Calculated properties

| Compound | Symmetry | System | Functional | Remark | Result |
|---|---|---|---|---|---|
| rhombohedral Sc3Zr5N8 | R-3m | neutral vacant zirconium site (Va(Zr)) (site 2 of 3), 32-atom supercell, referenced to the pure elements | r2SCAN+SOC | - | formation energy 3.72 eV |
| rhombohedral Ti2TaNbC3 | R3m | neutral antisite titanium on the tantalum sublattice (Ti(Ta)), 28-atom supercell, referenced to the pure elements | mBEEF | doubtful: it includes the strain energy of another functional's geometry | formation energy -0.61 eV |
| tetragonal Cd4SSe2Te | I-42m | (100) surface plane, 9.2 Å thick film | r2SCAN | doubtful: the cell's symmetry or starting geometry may have kept it from a lower structure | surface energy 0.72 J/m² |
| monoclinic In6SnP4As2Sb | C2 | far configuration | optB86b-vdW | - | computed gap between filled and empty levels 0.000 eV |
| tetragonal Ta2Ni3 | P4/nmm | (110) surface plane, 8.9 Å thick film | HSE06 | - | work function 4.77 eV |
| monoclinic CrFe5Ni6 | C2/m | (100) surface plane, 18.2 Å thick film | MEAM (force field) | - | surface energy 1.94 J/m² |
| monoclinic NbRh | P2/m | (001) surface plane, 18.0 Å thick film | PBEsol | - | surface energy 2.41 J/m² |
| Na2UO4 | Pbam | Ca substituting for Na, 1 in 8 | HSE06 | - | substitution energy -1.99 eV |
| tetragonal PtNi5 | P4/mmm | (110) surface plane, 3.6 Å thick film | optPBE-vdW | - | net magnetic moment 0.66 μB per atom |
| SnGeO3 | P21/c | - | r2SCAN+rVV10 | - | computed smallest direct gap 2.298 eV |
| orthorhombic Nb4W2SiGe3 | Amm2 | - | PBEsol | - | longitudinal speed of sound in a polycrystal 5.894 km/s; transverse speed of sound in a polycrystal 3.272 km/s; elastic Debye temperature 433.5 K |
| hexagonal PtAs | P63/mmc | (10-10) surface plane, 6.7 Å thick film | r2SCAN+D3(BJ) | doubtful: it includes the strain energy of another functional's geometry | surface energy 0.93 J/m² |
| orthorhombic BiYO3 | Pna21 | - | r2SCAN | - | mean electron effective mass 1.28 electron masses |
| monoclinic ordered Sn0.5Ge0.5Se2 | C2/c | - | MACE-MPA-0+D3(BJ) (machine-learned potential) | without LO-TO splitting | highest zone-center phonon frequency 215 cm⁻¹ |
| rhombohedral ZrSn2Se6 | R-3 | 2D form, number of layers: 1 | r2SCAN+D3(BJ) | - | electron affinity 5.78 eV |
| tetragonal ScHf2NbO8 | I-4 | neutral vacant oxygen site (Va(O)) (3-fold site), simulation box of 24 atoms | r2SCAN | - | mean outward shift of the defect site's first shell of neighbours 0.196 Å; largest shift of a host atom 0.690 Å |